Simulation summary

Formula	Theory	Remark	Thermochemical threshold energy at 0 K [eV]
gas-phase electron-impact dissociative ionization PdS + e⁻ → S⁺ + Pd + 2e⁻	PBE0-D3(BJ)//ωB97X-D3(BJ)	not checked against measurements	13.15
gas-phase dissociative ionization e⁻ + Nb(NtBu)F2 → Nb(NtBu)F⁺ + F + 2 e⁻	B2GP-PLYP-D3(BJ)//ωB97X-D3(BJ)	not checked against measurements	13.16